Calculated properties

compound	space group	theory	net magnetic moment μ [μB/atom]
NY3	No. 182	r2SCAN	0.54